DFT results

Compound; Symmetry; System; Theory; Remark; Result
BaMgAg2In; I-4m2, #119; strontium substitutional on barium, 1 out of 5; r2SCAN; -; "lattice constant a 4.549 Å; lattice constant c 12.69 Å; mean distance from the doped site to its 16 nearest neighbours 3.692 Å; change in volume per atom -1.273 %"
VAu3; P4/nmm, #129; (100) facet, film thickness 7.8 Å; LDA; -; work function 4.78 eV
AgZn2GaO4; I-42m; (100) surface, 9.6 Å film; SevenNet-0 (machine-learned potential); -; surface energy 1.02 J/m2
K5AuBi2; R-3m; neutral Au-on-Bi antisite, 32-atom cell; PBEsol; doubtful: the moment doesn't fit the electron count, so bands are partly filled on this k-mesh; "net spin moment of the cell 1.606 μB; largest spin moment on one atom 0.087 μB"
Cd4ZnS4Se; Cm; -; HSE06; -; "computed widest gap near the Fermi level 2.114 eV; computed gap between filled and empty levels 2.114 eV"
Ir2ZnGa; P4/mmm, #123; neutral zinc-on-gallium antisite, 32-atom cell, chemical potentials of the pure elements; SevenNet-0 (machine-learned potential); -; defect formation energy 0.33 eV
AlB2-type niobium diboride; P6/mmm, #191; -; HSE06; -; density of states within about 0.4 eV of the Fermi level 0.289 states/eV per atom
Ba2As; Pnma, #62; neutral barium vacancy (9-fold site), 24-site supercell; HSE12s; -; density of states within about 0.4 eV of the Fermi level 0.705 states/eV per atom